Computed values

r2SCAN gives LaNi2Be2 (space group I4/mmm, no. 139) a volume of 15 Å³ per atom.